According to DFT (PBE), NiCo₂Sn₂ in #156 has a DOS near EF (about ±0.2 eV) of 1.092 states/eV per atom. At the DFT (PBE) level, MnFeCo₂Ni₄ in #25 (ε_biax = -0.5% in the (010) plane) shows a DOS near EF (about ±0.2 eV) of 0.896 states/eV per atom, a DOS spin polarization near EF of -30.27 %, a maximum site-projected spin moment of 3.241 μB, an E(ε) − E(0) of 0.415 meV per atom and a mean in-plane stress (negative in compression) of -1.166 GPa. At the PET-OMat-S (machine-learned potential) level, TiW₃N₂ in #44 shows a G_Hill of 109.6 GPa, a VRH Young's modulus of 291.8 GPa, a Poisson's ratio (Hill) of 0.331, a longitudinal acoustic velocity (polycrystalline average) of 5.533 km s⁻¹, a shear sound speed (polycrystalline) of 2.780 km s⁻¹ and an elastic-constant Debye temperature TD of 402.7 K. At the DFT (PBE) level, ordered PbZr₀.₅Ti₀.₅O₃ in #99 ((100) plane strained biaxially by -3.6%, remaining dimensions unchanged) (remark: doubtful) shows a me* of 0.82 m0. According to revPBE, a sheet of WS₂ has an IP of 5.63 eV. According to DFT (PBE), CoRuNi₂Ge₄ in #6 (remark: doubtful: it includes the strain energy of another functional's geometry) has a formation enthalpy of -0.24 eV/atom. According to SCAN, NbWSe₂Te₂ in #187 has a DOS near EF (about ±0.2 eV) of 0.589 states/eV per atom. According to DFT (PBEsol), ordered Na₀.₅Li₀.₅NbO₃ in #146 ([0001]–[112̄0] shear strain: +1.5%) has a mean nearest-neighbour distance of 1.953 angstrom, a distance from oxygen to the closest atom in its first coordination shell of 1.873 angstrom and a maximum distance from O to its first-shell neighbors of 2.302 angstrom.